Computed values

V2H [I41/amd, no. 141] was studied in HSE, where its atomic volume equals 9.3 Å^3/atom.